DFT results

SmPaO₄ [P4/mmm]
functional: r2SCAN
remark: 4f levels left out
computed energy gap: 2.68 eV

SnSe doped to 10^17.4 cm⁻³ with sodium and grown at 610 °C with the anion chemical potential a fraction 1 of the way from the anion-poor to the anion-rich limit
functional: r2SCAN
log₁₀ of the hole density in cm⁻³: 20.24
log₁₀(compensating charge density/cm⁻³): 14.77
solute supersaturation Δμ: -0.657 eV